With r2SCAN with HSE06's shift, we obtain for B15.7Si15.2Al10.3O37.6N21.2 glass (remark: a learned potential made the glass) a calculated Tauc band gap of 5.489 eV and a refractive index at 633 nm of 1.705.
Calculations on Ti-Al-Bi-Nb-O glass (cation ratio Ti:Al:Bi:Nb = 72:17:6:5) with r2SCAN with HSE06's shift (remark: a learned potential made the glass) yield a calculated Tauc band gap of 3.939 eV and a refractive index at 633 nm of 2.326.
With r2SCAN with HSE06's shift, we obtain for phosphorus-selenium-sulfur glass (13 at.% P, 24 at.% Se and 63 at.% S) (remark: a learned potential made the glass; this method failed a lab check: Tauc gap, between like materials) a calculated Tauc band gap of 2.045 eV.
Calculations on Nb-doped HfO2 glass (6 cation % Nb) with r2SCAN with HSE06's shift (remark: a learned potential made the glass) yield a calculated Tauc band gap of 4.768 eV and a refractive index at 633 nm of 2.115.
With r2SCAN with HSE06's shift, we obtain for germanium-selenium glass (15 at.% Ge and 85 at.% Se) (remark: a learned potential made the glass; this method failed a lab check: Tauc gap, between like materials) a calculated Tauc band gap of 1.543 eV.
With r2SCAN with HSE06's shift, we obtain for Zr/Al-doped HfO2 glass (11 cation % Zr and 9 cation % Al) (remark: a learned potential made the glass) a calculated Tauc band gap of 5.411 eV and a refractive index at 633 nm of 2.072.
Calculations on Y-Nb-O glass (cation ratio Y:Nb = 62:38) with r2SCAN with HSE06's shift (remark: a learned potential made the glass) yield a calculated Tauc band gap of 4.650 eV and a refractive index at 633 nm of 2.074.
With r2SCAN with HSE06's shift, we obtain for germanium-arsenic-tellurium-selenium glass (31 at.% Ge, 18 at.% As, 24 at.% Te and 27 at.% Se) (remark: a learned potential made the glass; this method failed a lab check: Tauc gap, between like materials) a calculated Tauc band gap of 0.796 eV.
With r2SCAN with HSE06's shift, we obtain for germanium-antimony-selenium glass (36 at.% Ge, 26 at.% Sb and 38 at.% Se) (remark: a learned potential made the glass; this method failed a lab check: Tauc gap, between like materials) a calculated Tauc band gap of 0.535 eV.
Calculations on Hf33.1Sr6.8O34.3N25.8 glass with r2SCAN with HSE06's shift (remark: a learned potential made the glass) yield a calculated Tauc band gap of 3.404 eV and a refractive index at 633 nm of 2.312.
Calculations on amorphous Si77Zr12Ti11 oxide with r2SCAN with HSE06's shift (remark: a learned potential made the glass) yield a calculated Tauc band gap of 5.106 eV and a refractive index at 633 nm of 1.603.
With r2SCAN with HSE06's shift, we obtain for Sn-Zr-In-O glass (cation ratio Sn:Zr:In = 58:26:16) (remark: a learned potential made the glass) a calculated Tauc band gap of 3.014 eV and a refractive index at 633 nm of 2.098.